Calculated properties

- germanium dioxide (GeO<sub>2</sub>) in #62, indium on the germanium site (InGe), on 1 of 8 sublattice sites: DFT (r2SCAN) total spin magnetic moment of the cell 1 μB, maximum local spin moment 0.273 μB
- GeS2 in Fdd2, C substituting for S (site 1 of 3), 1 in 24: SOGGA11 total spin magnetic moment of the cell 2 μB, maximum local spin moment 0.860 μB
- RaCd<sub>2</sub>As<sub>2</sub> in #164, silicon on the arsenic site (SiAs), 16.7% Si doping: DFT (PBEsol) (remark: doubtful) total spin magnetic moment of the cell 0.124 μB, maximum local spin moment 0.018 μB
- NaSrCuF6 in P312, neutral Ar interstitial, 27-atom cell: WC (remark: doubtful) total spin magnetic moment of the cell 2 μB, maximum local spin moment 1.101 μB